Calculated properties

* Sn2Si3 in Imm2, on the lattice of Ge2Si3: r²SCAN density of states within about 0.2 eV of the Fermi energy 0.075 states/eV per atom
* GeSi7 in No. 6, -1.2% [001] uniaxial strain: PET-MAD-S 1.6 (machine-learned potential) cell volume per atom 20 A^3/atom
* Y2SeTe2 in No. 187, fixed Y2STe2 cell: HSEsol calculated energy band gap 1.2 eV
* Sc4HgPb in No. 187: SevenNet-0 (machine-learned potential) heat of formation -0.4 eV/atom
* TiAl2N3 in No. 59: GGA-PBEsol density of states within about 0.4 eV of the Fermi energy 0.166 states/eV per atom
* LiNO2 in No. 44: GGA-PBEsol cell volume per atom 10 A^3/atom
* Zr2CN in No. 123: LAK density of states within about 0.2 eV of the Fermi energy 0.227 states/eV per atom, average Fermi velocity 8.834 10⁵ m/s
* TiBiFe2O6 in No. 146, -2.4% [0001] uniaxial strain: GGA-PBE magnetic moment per atom 0.0 μ_B/atom